DFT results

At the MEAM (force field) level, Fe₆Co₂MnNi (P4mm, tetragonal) (P4mm site ordering, fraction of unlike pairs = 14%) shows an energy relative to the P4mm order with 0% unlike pairs of 2.348 meV/atom.